First-principles data

rev-vdW-DF2 predicts that subsurface interstitial B under the Ru/Si-terminated CsCl-type RuSi(110) surface (B coverage of 1.4 atoms/nm², most favorable site at most 2.15 Å beneath the surface) (remark: a host atom moved far off its site) has a vibrational frequency of B in the fixed host (lowest of three modes) of 210 cm⁻¹, a vibrational frequency of B in the fixed host (middle of three modes) of 445 cm⁻¹ and a vibrational frequency of B in the fixed host (highest of three modes) of 684 cm⁻¹.
rev-vdW-DF2 gives the transition state for diffusion of B into the ferromagnetic Co(0001) surface (boron coverage 2.1 nm⁻², connecting the most favorable sites at most 2.15 Å and 2.15–4.3 Å beneath the surface) a vibrational frequency of B in the fixed host (lower of two modes across the path) of 793 cm⁻¹ and a vibrational frequency of B in the fixed host (higher of two modes across the path) of 794 cm⁻¹.
rev-vdW-DF2 predicts that the transition state for diffusion of B into the Ni/Si-terminated NiSi(111) surface (axes b < a < c, 1.3 B atoms/nm², between its most stable site up to 2.15 Å deep and that 2.15 to 4.3 Å deep) (remark: rough, as the saddle is mainly a motion of other atoms; the saddle leads to a state with a displaced host atom) has a vibrational frequency of B in the fixed host (lower of two modes across the path) of 385 cm⁻¹ and a vibrational frequency of B in the fixed host (higher of two modes across the path) of 559 cm⁻¹.
rev-vdW-DF2 gives the TS for inward diffusion of B at Ta(110) (B coverage 1.6 atoms/nm², between the most stable surface site and the most stable subsurface site up to 2.15 Å deep) a vibrational frequency of B in the fixed host (lower of two modes across the path) of 591 cm⁻¹ and a vibrational frequency of B in the fixed host (higher of two modes across the path) of 648 cm⁻¹.